Relaxed structures from a DFT study of the aqueous cleavage of the Si-N bond of Si(OH)3-NH2 (a cluster model of silicon nitride) by H3PO4 with H3O⁺; 3 further explicit waters, its parts already together

They can include metastable forms and fragments. Learned potentials proposed many of the starting structures.

The reactants' complex (17 H, 1 N, 11 O, 1 P and 1 Si atoms, charge +1, singlet), relaxed in B3LYP-D4 in a continuum of water:
31
pbc="F F F"
O -1.005 -1.597 0.584
Si -1.671 -1.908 -0.856
O -2.795 -3.07 -0.879
O -0.664 -2.208 -2.07
N -2.502 -0.322 -1.223
O -0.65 0.881 1.522
P 0.089 1.779 0.453
O 1.634 1.642 0.685
O -0.248 3.245 0.842
O -0.342 1.455 -0.94
O 1.302 -2.471 1.246
O 0.485 4.149 3.133
O 1.135 -0.291 -2.409
O 2.662 -0.586 -0.195
H -0.108 -2.019 0.852
H -3.383 -3.215 -0.122
H 0.053 -1.542 -2.281
H -1.8 0.46 -1.194
H -3.238 -0.081 -0.546
H -2.944 -0.307 -2.152
H 2.067 0.774 0.38
H 0.05 3.579 1.763
H 1.502 -3.368 0.935
H 1.893 -1.87 0.729
H -0.076 3.813 3.852
H -0.801 -0.064 1.236
H 1.383 3.857 3.362
H 0.651 0.473 -2.007
H 1.413 -0.013 -3.295
H 2.281 -0.571 -1.109
H 3.627 -0.602 -0.296
